Pb$_{2}$SSe (R-3m) ((11-20) in-plane biaxial strain of +2%) was studied in DFT (PBE) (remark: without LO-TO splitting), where its top optical phonon equals 178 cm-1. BiInSb$_{2}$Te$_{6}$ (R3m) was studied in vdW-DF-cx, where its density of states within about 0.2 eV of the Fermi level equals 0.062 states/eV per atom. Within PET-MAD-S 1.6 (machine-learned potential), Cs$_{2}$CuBiBr$_{6}$ (P4/mmm) is found to have an energy of formation of -1.31 eV/atom. AlGaSbAs (Cm) was studied in DFT (PBEsol), where its shear modulus (Hill average) equals 33.07 GPa, its Young's modulus (Hill average) equals 83.65 GPa, its Poisson's ratio (Hill average) equals 0.265, its Vickers hardness (empirical estimate) equals 4.994 GPa, its longitudinal speed of sound in a polycrystal equals 4.685 km/s and its transverse speed of sound in a polycrystal equals 2.650 km/s. Within DFT (PBE), NaLiTiCoO$_{4}$ (Cm) ([001]–[010] shear strain: +4.5%) (remark: doubtful) is found to have a net moment of 0.38 μB/atom. Within r2SCAN meta-GGA, Sr$_{2}$Ag$_{2}$AsBi (P-6m2) (remark: doubtful) is found to have a density of states within about 0.2 eV of the Fermi level of 0.028 states/eV per atom. Within DFT (PBE), Hf$_{2}$MoN$_{3}$ (P-3m1) is found to have a density of states within about 0.2 eV of the Fermi level of 0.454 states/eV per atom. Within DFT (PBEsol), GeSi3 (R3m) is found to have a lowest optical phonon at the zone centre (negative if imaginary) of 89.99 cm⁻¹. La$_{2}$CrFeO$_{6}$ (P4/mmm) was studied in DFT (PBE) (remark: not the ground state), where its density of states within about 0.2 eV of the Fermi level equals 0.458 states/eV per atom, its spin polarisation near the Fermi level equals 10.56 % and its largest spin moment on one atom equals 2.800 μB. ScIn$_{2}$GaN$_{4}$ (P3m1) (external pressure of 10 GPa) was studied in PET-OMAD-S+D3(BJ) (machine-learned potential), where its volume equals 13.1 Å³/atom. VPtNi (Imm2) ((010) biaxial strain, ε$_{∥}$ = -3.6%, ε$_{⊥}$ = 0) was studied in DFT (PBEsol), where its calculated band gap equals 0.00 eV. SiGe$_{5}$N$_{8}$ (Pm) ((001) in-plane biaxial strain of +0.8%) was studied in PET-OMat-S (machine-learned potential), where its energy relative to the unstrained cell equals 1.675 meV/atom and its mean in-plane stress, positive in tension equals 2.717 GPa. TiTaCo8Cu2 (R3m) (-1% uniaxial strain along [0001]) was studied in DFT (PBEsol), where its density of states within about 0.4 eV of the Fermi level equals 1.248 states/eV per atom, its spin polarisation near the Fermi level equals -47.42 %, its largest spin moment on one atom equals 1.006 μB, its energy relative to the unstrained cell equals 0.995 meV/atom and its uniaxial stress, positive in tension equals -2.750 GPa. InAl$_{2}$P$_{3}$ (P3m1) ([0001]–[1-100] shear strain: +3.6%) was studied in PBE+D3(BJ), where its hole mass (harmonic mean over directions) equals 0.301 m_e. Within revPBE, AlGaP$_{2}$ (P-4m2) is found to have a volume of 21.4 Å³/atom. Within DFT (PBE), SnZn$_{2}$Te$_{3}$ (I4/mmm) is found to have a density of states within about 0.2 eV of the Fermi level of 0.304 states/eV per atom. NbWCN (Fdd2) was studied in DFT (PBE) (remark: doubtful: it includes the strain energy of another functional's geometry), where its energy of formation equals -0.68 eV/atom. Within DFT (PBE), Cr$_{2}$CN (P-6m2) is found to have a volume of 8.2 Å³/atom. Within AM05, Hf$_{5}$N$_{5}$O$_{2}$ (C2/m) is found to have a calculated band gap of 0.00 eV. Within PW91, PbTaCSn (P3m1) is found to have an energy of formation of 0.70 eV/atom. Na$_{3}$LiS$_{4}$ (P-6m2) (ε = -3% along [0001], all other strain components zero) was studied in GW (G₀W₀@PBE), where its calculated band gap equals 2.93 eV. Within DFT-LDA, Tl$_{2}$ClBr (P4/mmm) is found to have a mean electron mass of 0.31 m_e. A sheet of SnO was studied in SevenNet-0 (machine-learned potential), where its lowest optical phonon at the zone centre (negative if imaginary) equals 96.76 cm⁻¹. Within DFT (PBEsol), Ge$_{5}$Si$_{7}$ (Cm) is found to have an energy of formation of 0.01 eV/atom.